AgCdInSe3 in Cc by SevenNet-l3i5+D3(BJ) (machine-learned potential) -> transverse speed of sound in a polycrystal 1.410 km/s, elastic Debye temperature 156.1 K
Br4C6O6Ru2 in C2/m, [100]–[010] shear strain: +3.6% by r2SCAN+D3(BJ) (remark: doubtful) -> electron effective mass 3.28 m_e
Cd4MgSTe4 in R3m by hybrid DFT (HSE06) -> formation energy -0.70 eV/atom
Hf3O8Si in I-42m by DFT-PBEsol -> formation energy -3.36 eV/atom
Fe2Te3Tl in Cmcm by DFT (r2SCAN) -> magnetic moment 0.96 μB/atom
Ir4MnNb5 in P4/mmm by hybrid DFT (HSE06) -> formation energy -0.36 eV/atom
Cd5S2Te3 in R-3m by DFT-PBEsol -> formation energy -0.33 eV/atom
HfSi2O6 in C222, on the lattice of GeSi2O6 by DFT (r2SCAN) -> calculated band gap 5.07 eV
BN3Zr4 in Pm-3m, external pressure of 8 GPa by AM05 -> volume 11.9 Å³/atom
B7N5P2 in I-4m2 by DFT (r2SCAN) -> electron effective mass 0.89 m_e
Cs2O6PdTe in P-3m1 by B3LYP -> volume 20.5 Å³/atom
C4TaZr4 in I4/m by PET-OMAD-S (machine-learned potential) -> formation energy -0.86 eV/atom